Calculated properties

When a neutral sulfur vacancy (V_S) (site 1 of 7) in Nb₂W₂S₇Te (space group P1) (24-atom supercell) is calculated with rVV10, the DOS within ~0.4 eV of EF is 0.395 states/eV per atom.

We ran r2SCAN on Y2Sc2Ag3Hg5 (space group P1) and found that its DOS within ~0.4 eV of EF is 0.584 states/eV per atom.